At the DFT-r2SCAN level, an Li atom inserted into amorphous LaAlO3 (charge state +1, averaged over the lowest-energy site in each cell) (remark: this method missed its lab check; a learned potential made the glass) shows a distance from Li to its nearest atom of 1.84 Å.